Calculated properties

Compound & Symmetry & System & Theory & Remark & Result \\
\hline
pair of neutral Sn and Tl atoms in vacuum & - & pair energy minus the sum of the isolated-atom energies, lowest state found & scalar-relativistic CCSD(T) & not checked against measurements; lacks spin-orbit coupling, which matters here & V(r = 1.2 Å) 146.4 eV; V(r = 1.3 Å) 94.39 eV; V(r = 1.4 Å) 61.08 eV; V(r = 1.5 Å) 39.63 eV; V(r = 1.6 Å) 25.67 eV; V(r = 1.8 Å) 10.44 eV \\
amorphous Ta2O5 film surface with an areal OH density of 4.7/nm² & - & reaction SiMe2(NMe2)2 → SiMe2(NMe2)* + NMe2* (SiMe2(NMe2)2 = bis(dimethylamino)dimethylsilane), cell footprint 1.27 nm² & r2SCAN+rVV10 & this method missed its lab check on barriers; one patch of a glass that a learned potential made; the slab has a lower form & transition-state energy relative to the adsorbed state 0.94 eV; ETS − E(separated reactants) -0.47 eV \\
reaction Ir(Cp)* → Ir* + (Cp)* on Si-terminated IrSi(011) (axes b < a < c) & - & - & harmonic transition-state theory on optB88-vdW//rev-vdW-DF2 & the same calculation in rev-vdW-DF2 missed its lab check on barriers; a much lower path may exist; DFT didn't follow the whole path & log10 of the forward rate constant in s⁻¹ at 200 °C -6.3; log10 of the forward rate constant in s⁻¹ at 300 °C -3.2; log10 of the forward rate constant in s⁻¹ at 400 °C -0.9; log10 of the reverse rate constant in s⁻¹ at 300 °C, per site at unit coverages 8.0 \\
gaseous CuF2 & - & - & ωB97M-V//PBE0-D3(BJ) & - & spin multiplicity 2S+1 of the electronic ground state 2 \\
a free-standing (001) film of 8 cation layers cut from polar orthorhombic (Pca21) HfO2 & - & polar axis c, 1×2 cell, with 1 × (O²⁻ added on the positive face and O²⁻ taken off on the negative face) per 52 Å² cell & r2SCAN+rVV10 & not checked against measurements; rough, as the bare film leaves this phase & surface charge-pair formation energy E_f with respect to the clean film (per pair, negative when favoured) 3.326 eV \\
gaseous TiCl3⁺ & - & singlet, cation of: titanium trichloride & ωB97X-D3(BJ) & - & stockholder (Hirshfeld) charge on Ti 0.81 e; Hirshfeld atomic charge of each Cl 0.06 e \\
am-SiO2 with a surface OH concentration of 4.1 per nm² & - & C atom (in C2H6NSi; bonded to 2 H, N and Si) of the adsorbed product of the step O-SiH(NMe2)2* → O-SiH(NMeCH2)* + HNMe2 (earlier: SiH(NMe2)3 binds at O-H and loses NMe2 as HNMe2), adsorbed at a surface density of 0.69 × 10¹⁴ per cm² & r2SCAN on r2SCAN+rVV10 geometries & one small patch, and a learned potential made the glass; the surface is metastable, as it has a lower form; the product may have lower forms & Bader atomic charge q(C) in the electronic ground state -0.39 e; Bader atomic charge q(C) in the core-hole final state, hole charge counted -1.06 e; core-hole-induced increase in the adsorbate's Bader electron count (overestimates CT) 0.11 \\
the reactant complex of the gas-phase protolysis BBr3 + HCOOH → BBr2OCHO + HBr & - & singlet & r2SCAN-D4//ωB97X-D3(BJ) & not checked against measurements & enthalpy relative to the separated reactants at 298 K -46.6 kJ/mol \\
gaseous Te(vinyl)Cl⁺ & - & doublet, cation of: chloro(vinyl)tellurium & ωB97X-D3(BJ) & - & Te–C distance (center to ligand) 2.038 Å; d(Te–Cl) 2.247 Å; bond angle ∠(C–Te–Cl) 100 degrees \\
β-Si3N4 & - & Fe at an interstitial site (Fe_i), charge 0, spin 1, about S6 symmetry, nucleus: Fe with 6 N at 2.47 to 2.48 Å and 6 Si at 2.77 Å, part of the defect and with the most spin & HSE06 hybrid DFT & - & N↑ − N↓ in the atom's Voronoi cell 2.266 electrons; integrated s spin density inside the atomic PAW sphere -0.042 electrons; p contribution to the site's PAW-sphere spin magnetisation 0.004 electrons; d-orbital spin population in the atom's PAW sphere 2.384 electrons \\
W & - & diffusion of the Mg_W-Va_W complex, path: the lowest for long-range travel & DFT (PBEsol) & this method missed its lab check & energy barrier to migration with the cell volume changed hydrostatically by -1.5% 1.793 eV; energy barrier to migration with the cell volume changed hydrostatically by +1.5% 1.754 eV; activation energy for migration in the most favorable orientation, (110) biaxial strain of -2% 1.706 eV; activation energy for migration in the most favorable orientation, (110) biaxial strain of +2% 1.692 eV; activation energy for migration in the most favorable orientation, uniaxially stressed along [100] to -1% strain 1.768 eV; activation energy for migration in the most favorable orientation, uniaxially stressed along [100] to +1% strain 1.759 eV \\
diamond (C) & - & complex formed by B at a substitutional site and Mg at a substitutional site (B_C–Mg_C), most stable geometry for each charge state & HSE06 hybrid DFT & - & V_rel (q = 0) 10.8 Å3; biaxial strain coefficient of the defect formation energy ((001) plane, tensile positive), lowest value over all orientations, charge state 0 -604 meV/%; upper bound over defect orientations of the formation energy change per unit tensile biaxial strain in the (001) plane, defect charge 0 -533 meV/%; strain derivative of the defect formation energy for uniaxial stress along [110] (tensile strain positive), charge state 0, minimum over defect orientations -348 meV/%; rate of change of the formation energy with uniaxial-stress tensile strain along [110], q = 0, highest value over orientations -251 meV/% \\
Cl-doped Rh(111) (one substitutional dopant, site 4.3 Å below the surface) & - & - & rev-vdW-DF2 & - & Cl z-coordinate relative to the top atoms of the clean slab (positive towards vacuum) -4.42 Å; deviation of the chlorine atom from the regular lattice position 0.52 Å; shortest Cl–Rh distance 2.34 Å; atoms-in-molecules (AIM) charge of chlorine -0.33 e; largest shift in a host atom's position 0.10 Å \\
an N dangling bond (backed by two Si) near the interface of Si4O5N2 on Si(001) & - & 3.7 Å into the amorphous Si4O5N2 from interface 2 & HSE06 hybrid DFT & one site in one model; this method missed its lab check & isotropic part of the 14N hyperfine tensor at the atom with the largest spin, charge state 0 21.8 MHz \\
Ru(CH2CHCH2)(CH2CCH2) adsorbed on Ru(0001) & - & - & RPBE//rev-vdW-DF2 & the same calculation in rev-vdW-DF2 missed its lab check & formation energy w.r.t. Ru(s) + CH4(g) + H2(g) 7.51 eV \\
zinc-blende InP & F-43m & vacancy of P next to interstitial H, charge +2, atom: P with 4 In at 2.51 to 2.60 Å, 4.2 Å from the defect & r2SCAN ΔSCF & such values missed their lab check, which had only other elements; one k-point can split like atoms by about 0.3 eV & P 2p core-level binding energy shift from the defect-free crystal 0.62 eV; initial-state term of ΔEB(P 2p) (defective minus perfect crystal) 0.65 eV; screening contribution to the P 2p binding-energy shift with respect to the pristine crystal -0.03 eV \\
oxygen interstitial (O_i) in a-In-Ga-Zn-O with In:Ga:Zn = 3:2:1 & - & at a site where it rests at charge 0 as a peroxide ion, with O bonded to Ga at 1.94 Å, Ga at 2.00 Å, and O bonded to Zn at 1.97 Å, Zn at 2.35 Å, Fermi level at the conduction band minimum, against ½O2 & r2SCAN meta-GGA & a learned potential made the glass; not checked against measurements, and a related check on crystals missed; a single hole may be bound too weakly; one site in one model & ΔEf (charge -1) 0.29 eV \\
the reaction SiHCl3* → SiHCl2* + Cl* on Si-terminated CoSi2(111) & - & - & harmonic transition-state theory on optB88-vdW//rev-vdW-DF2 & the same calculation in rev-vdW-DF2 missed its lab check on barriers & log10 of the forward rate constant in s⁻¹ at 200 °C 0.6; log10 of the forward rate constant in s⁻¹ at 300 °C 2.7; log10 of the forward rate constant in s⁻¹ at 400 °C 4.1; log10 of the reverse rate constant in s⁻¹ at 300 °C, per site at unit coverages -2.1; log10 of the reactive sticking coefficient at 300 °C -9.2 \\
ZrCl3(OCH2CF3)(g) dissociating to ZrCl3(g) and OCH2CF3(g) & - & - & B2GP-PLYP-D3(BJ)//ωB97X-D3(BJ) & not checked against measurements & D_0 5.12 eV \\
aqueous-phase ligand exchange between [TaO(OH)3(H2O)2] and NH3 yielding [TaO(NH3)(OH)3(H2O)] + H2O & - & - & PBE0-D3(BJ)/SMD//B3LYP-D4 with 12 explicit outer waters & not checked against measurements, and ωB97M-V/SMD's mean absolute error on binding constants is 1.8 log units & logarithmic equilibrium constant log K at 25 °C 4.2 \\
Si(100)-(2×1), with one F on each dimer atom & - & etch step (*Ge)(*Si)SiF2 → the surface without it + SiF2(g) (SiF2 leaving; once the site has reacted with 1 F2; Ge in place of one of the site's Si neighbours), 1.18 nm² cell & r2SCAN+rVV10 & - & zero-point correction to the reaction energy to the separated products -0.11 eV \\
GaAs & F-43m & Y_Ga at the (111) CTB, rotational twin, charge state 0 & HSE06 on r2SCAN geometries (VASP) & not checked against measurements & segregation energy at the site closest to the fault plane (negative = bound) -0.071 eV; segregation energy at the lowest-energy site near the fault (negative = bound) -0.110 eV \\
InGaZnO4 & P2/m & complex formed by a Si-on-Ga substitution and an O interstitial (Si_Ga–O_i), Ga and Zn ordered in rows, charge 0, spin 1/2, about C1 symmetry, nucleus: O with 1 Si at 1.70 Å and 1 Zn at 1.93 Å, part of the defect and with the most spin & HSE06 hybrid DFT & this charge is never the stable one & ¹⁷O Fermi contact term -51.2 MHz; electron–nuclear dipolar coupling constant T for ¹⁷O (A∥ = A_iso + 2T) -87.2 MHz; electric quadrupole interaction constant eQV_zz/h of O-17 -7.88 MHz; EFG asymmetry parameter η 0.81; N↑ − N↓ in the atom's Voronoi cell 0.519 electrons; integrated s spin density inside the atomic PAW sphere 0.010 electrons \\
hydroxylated α-Al2O3(0001), with 15.3 bridging OH per nm² & - & reaction O-H* + WCl5 → O-WCl4* + HCl (first ligand exchange), 1.37 nm² cell & HSE06-D3(BJ)//r2SCAN+rVV10 & not checked against measurements & E_ads before reaction (negative = bound) -1.78 eV; energy change on going from the separated reactants to the separated products -1.60 eV \\